Q: What does r2SCAN meta-GGA give for Al at an interstitial site in B-Nb2O5 [C2/c, monoclinic]?
A: The shortest Al–O bond length, q = +3 is 1.82 Å and the shortest Al–O bond length, q = +2 is 1.83 Å.

Q: What does r2SCAN meta-GGA give for an Al-on-Si substitution in alpha-quartz SiO2?
A: The shortest Al–O bond length, q = 0 is 1.69 Å and the displacement of Al from the lattice site in charge state 0 is 0.22 Å.